First-principles data

DFT-LDA run on CS₂ (carbon bisulfide) (space group Cmce, orthorhombic), P = 4 GPa (remark: doubtful) finished: conduction-band effective mass = 0.42 m_0
GGA-PBEsol run on RuCo₄Cu₃ (space group Pmmm, orthorhombic) finished: electronic DOS in a window of about ±0.2 eV centered on the Fermi energy = 1.218 states/eV per atom, spin polarization near EF = -43.99 %, max. atomic spin moment ms = 1.596 Bohr magnetons